Calculated properties

Crystal; Symmetry; Case; Functional; Energy relative to the unstrained cell [meV/atom]; Shear stress [GPa]
LaAlO3; Imma; +3.38% shear strain between [100] and [010]; DFT-PBEsol; 4.436; 4.404